DFT results

crystal	functional	log₁₀ of the forward rate constant kf (s⁻¹) at 200 °C	log₁₀ of the forward rate constant kf (s⁻¹) at 300 °C	log₁₀ of the forward rate constant kf (s⁻¹) at 400 °C	log10 of the backward rate constant in site⁻¹ s⁻¹ at 300 °C and unit coverages
the reaction cyclo[CCHCH(O)CHCHCH]* → cyclo[CCCH(O)CHCHCH]* + H* on Ru(10-15)	harmonic transition-state theory on RPBE//rev-vdW-DF2	10.6	11.1	11.4	6.6
dissociation of adsorbed Al(CH₃)F into adsorbed Al(CH₃) and F on Mo(110)	harmonic transition-state theory on RPBE//rev-vdW-DF2	7.7	8.6	9.2	10.2